| compound | symmetry | system | functional | remark | result |
|---|---|---|---|---|---|
| GdPt2In | P63/mmc | (10-10) surface, 3.9 Å film | HISS | doubtful | spin polarisation near the Fermi level 7.38 % |
| U2PN2 | P-3m1 | Se substituting for P, 1 in 6 | HSE06 | - | spin polarisation near the Fermi level 93.18 %; net spin moment of the cell 19 μB; largest spin moment on one atom 1.282 μB |
| (100) tetragonal AgCo2Cu surface | I4/mmm | 3.6 Å slab | r2SCAN | doubtful | spin polarisation near the Fermi level -35.48 % |
| cubic Cu4PdTa | F-43m | vanadium dopant on a Ta site, substituted fraction x = 1/4 | OFR2 | - | spin polarisation near the Fermi level 9.25 %; net spin moment of the cell 2.181 μB; largest spin moment on one atom 1.987 μB |